Calculated properties

compound & symmetry & case & functional & result \\
\hline
nickel germanide & Pnma & isostructural with MnP, axes chosen so that b < a < c, pulled parallel to [010], only the axial stress nonzero & r²SCAN & d$_{min}$(Ni–Ni) at peak stress (neighbor pairs of the unstrained lattice) 2.59 Å; longest Ni–Ni bond length at peak stress (bonds as defined in the unstrained crystal) 2.98 Å; shortest Ni–Ge bond length at peak stress among bonds present in the unstrained crystal 2.35 Å; d$_{max}$(Ni–Ge) at peak stress over pairs that are neighbors at zero strain 2.50 Å \\
trinickel aluminide & Pm-3m & Cu3Au-type (L1_2), tensile loading in the [110] direction, zero transverse and shear stresses & GGA-PBEsol & d$_{min}$(Ni–Ni) at peak stress (neighbor pairs of the unstrained lattice) 2.47 Å; longest Ni–Ni bond length at peak stress (bonds as defined in the unstrained crystal) 2.68 Å; shortest Ni–Al bond length at peak stress among bonds present in the unstrained crystal 2.47 Å; d$_{max}$(Ni–Al) at peak stress over pairs that are neighbors at zero strain 2.68 Å \\